First-principles data

| compound | symmetry | system | experimental value | method | remark | result |
|---|---|---|---|---|---|---|
| PdTl2F6 | Fm-3m | Ge substituting for Tl, 1 in 8 | - | LDA | - | net spin moment of the cell 0.949 μB; largest spin moment on one atom 0.189 μB |
| W3Se2Te4 | P-6m2, no. 187 | neutral V_W defect (next to 6 Te), 36-atom cell, from the pure elements | - | LDA | doubtful: it includes the strain energy of another functional's geometry | defect formation energy 2.47 eV |
| Ag2In2SSe3 | C2 | Cl substituting for S, 1 in 4 | - | HSE06 | - | calculated widest gap near the Fermi level 0.974 eV; calculated gap between filled and empty levels 0.000 eV |
| KNaMnH6 | F-43m | - | - | PBEsol | - | shear modulus (Hill average) 9.25 GPa; Young's modulus (Hill average) 23.65 GPa; highest zone-centre vibration of the computed cell 1716 cm⁻¹; largest spin moment on one atom 3.039 μB; Poisson's ratio (Hill average) 0.279; longitudinal speed of sound in a polycrystal 4.116 km/s |
| lead telluride | P6_3/mmc, no. 194 | - | PbTe (rocksalt, Fm-3m): smallest direct gap = 0.32 eV (300 K) | HISS | - | calculated smallest direct gap 0.610 eV |
| Cd3Mg2SSe4 | Imm2, no. 44 | neutral V_Se defect (next to 3 Cd and 1 Mg), 30-atom cell | - | MGGAC | - | calculated widest gap near the Fermi level 2.436 eV; calculated gap between filled and empty levels 2.436 eV |
| ZrNiGe | Pnma | (100) surface, 13.0 Å film | - | HSE06 | - | work function 4.45 eV |
| SnIrMn2Sc3Ge2 | Amm2, no. 38 | - | - | N12 | - | calculated band gap 0.00 eV |
| Ga2Co2Y(100) slab | I4/mmm, no. 139 | 4.0 Å film | - | r2SCAN | doubtful | net moment 0.51 μB per atom |
| Sn2SSe2Te | C2/m, no. 12 | Cl_Te defect, 1 in 4 | - | PET-OMat-S+D3(BJ) (machine-learned potential) | - | substitution energy -1.42 eV |
| Ge7C | P-43m, no. 215 | neutral V_C defect, 32-atom cell | - | r2SCAN | - | density of states within about 0.4 eV of the Fermi level 0.299 states/eV per atom |
| AgPtRh | P4/nmm, no. 129 | Cu_Ag defect, 12.5% Cu | - | vdW-DF3-opt1 | - | density of states within about 0.4 eV of the Fermi level 0.960 states/eV per atom |
| AgHS | C2/m, no. 12 | neutral O_i defect, 24-atom cell, from the pure elements | - | HSE06 | doubtful: it includes the strain energy of another functional's geometry | defect formation energy -0.51 eV |
| Ni8W | I4/mmm, no. 139 | - | - | MEAM (force field) | - | volume 11.3 Å³ per atom |
| MgPb2SSe2 | P3m1 | (11-20) surface, 6.1 Å film | - | SCAN+rVV10 | - | calculated band gap 1.04 eV |
| Y2ZrZn3 | P-3m1 | - | - | r2SCAN+SOC | - | density of states within about 0.2 eV of the Fermi level 0.877 states/eV per atom |
| Zr5S8 | C2/m, no. 12 | neutral V_Zr defect (site 2 of 3), 26-atom cell | - | PBEsol | - | density of states within about 0.4 eV of the Fermi level 0.326 states/eV per atom |
| Ga8AsSb7 | Amm2 | neutral As interstitial, 32-atom cell | - | r2SCAN+D3(BJ)-ATM | - | calculated gap between filled and empty levels 0.152 eV |
| Al2InAs3 | Cmc2_1, no. 36 | - | - | HSE06 | - | calculated smallest direct gap 2.003 eV |
| AlNaP2Se6 | C2, no. 5 | - | - | r2SCAN+D3(BJ) | - | energy of formation -0.60 eV per atom |
| Al2Cr2V3 | R-3m, no. 166 | - | - | PBEsol+DMFT | - | largest lasting moment of a d shell in the paramagnet 1.126 μB; largest instantaneous moment of a d shell 2.360 μB; mass enhancement of the quasiparticles 1.924 |
| cadmium chloride | R-3m, no. 166 | sheet, 2 layers | - | HSE06@PBE | - | electron affinity 3.82 eV |
| Li2BrI(010) slab | Cm, no. 8 | 4.3 Å film | - | r2SCAN | - | surface energy 0.16 J/m² |
| famatinite Cu3SbS4 | - | Se_Sb defect, 1 in 4 | - | PBEsol | - | density of states within about 0.4 eV of the Fermi level 0.365 states/eV per atom |
| niobium digermanide | P3_212, no. 153 | - | - | HSE06 | - | density of states within about 0.4 eV of the Fermi level 0.291 states/eV per atom |
| Mn6ScGe6 | P6/mmm, no. 191 | Sb_Ge defect (site 3 of 3), 1 in 18 | - | r2SCAN | - | lattice constant a 5.121 Å; lattice constant c 8.155 Å; mean distance from the doped site to its 8 nearest neighbours 2.724 Å; change in volume per atom 1.043 % |
| RbNaTlBi | R3m | (11-20) surface, 10.6 Å film | - | rev-vdW-DF2 | - | calculated band gap 0.57 eV |
| GaAlTl2Se4 | I-42m, no. 121 | - | - | PBEsol | - | shear modulus (Hill average) 16.95 GPa; Young's modulus (Hill average) 43.54 GPa; highest zone-centre vibration of the computed cell 361.8 cm⁻¹; Poisson's ratio (Hill average) 0.284; longitudinal speed of sound in a polycrystal 2.883 km/s; transverse speed of sound in a polycrystal 1.583 km/s |
| GaZnTiHf(100) slab | I-4m2, no. 119 | 6.2 Å film | - | HSE06 | - | calculated band gap 0.00 eV |
| Y3PdCu2 | P4/mmm | (110) surface, 4.9 Å film | - | r2SCAN+rVV10 | - | surface energy 1.24 J/m² |
| Mo2W2V7(100) slab | C2/m, no. 12 | 10.8 Å film | - | HSE06 | doubtful: it includes the strain energy of another functional's geometry | surface energy 3.20 J/m² |
| CaHOF(100) slab | Pmn2_1, no. 31 | 8.8 Å film | - | PET-OMAD-S (machine-learned potential) | - | surface energy 0.82 J/m² |